Calculations on the band of the Si-O stretch of OH bonded to Si (mixed with the motion of the slab's own bonds; the higher in wavenumber of 2 such; one mode per cell) at the reacting site before the step O-HfCl3* + O → O-HfOCl2* + Cl (earlier: HfCl4 binds at O-H and loses Cl as HCl) on hydroxylated (101) face of α-cristobalite SiO2 with 4.9 OH nm⁻² present as single silanols (A_cell = 1.6 nm²) with r²SCAN+rVV10 (remark: such values missed their lab check in r2SCAN+rVV10) yield a band position (harmonic approximation) of 990 cm-1 and a harmonic frequency ω of the deuterated analog (D for H) of 965 cm-1.